formula, symmetry, system, functional, remark, result
Ga₂Al₃BAs₆, "Pm, No. 6", "point defect Si(Ga) (site 2 of 2), 1-in-4 replacement", r2SCAN meta-GGA, -, lattice parameter a 6.836 Å; cell length b 3.899 Å; c lattice constant 9.546 Å; average nearest-neighbor distance at the 4-coordinate dopant site 2.408 Å; per-atom volume change ΔV/V0 -0.184 %
W2ReS3Se3, Cm, -, rVV10, -, E_form -0.51 eV/atom
SrPdAu₄, "P6̄m2, No. 187", "point defect Pd(Au)⁰ (8-fold site), 36-atom cell, chemical potentials of the pure elements", PET-OMat-S (machine-learned potential), -, formation enthalpy -0.17 eV
Ti₂VO₄(100), "Fdd2, No. 43", 11.8 Å thick film, DFT (PBEsol), -, mean nearest-neighbour (NN) spacing 1.959 Å; distance between the top and bottom atomic planes of the slab 10.93 Å; shortest interatomic distance d_min 1.861 Å
Ta₂ZnBr₆, "C2/m, No. 12", -, HSE06+D3(BJ), -, computed energy band gap 0.00 eV
SrAuAs(110), "I4₁md, No. 109", 6.2 Å thick film, DFT-LDA, -, E_vac − E_VBM 3.94 eV
Sr₆As₂PAt₃, "C2/m, No. 12", -, DFT (PBEsol), -, computed energy band gap 1.46 eV
PtIn₂, "Fm3̄m, No. 225", "point defect Ru(Pt), 1-in-8 replacement", r2SCAN meta-GGA, doubtful, ΔE_sub 1.87 eV
Ca8Mg3Zn3, Amm2, -, DFT (PBEsol), -, volume 29.1 Å3/atom
Sb2OS2, C2/m, -, vdW-DF3-opt1, -, computed energy band gap 1.23 eV
CdTiTeO6, P312, -, HSEsol, -, electron band mass 0.47 mₑ
Sc₂NiAs(010), "Amm2, No. 38", 5.5 Å thick film, DFT (PBEsol), -, surface energy σ 1.76 J/m^2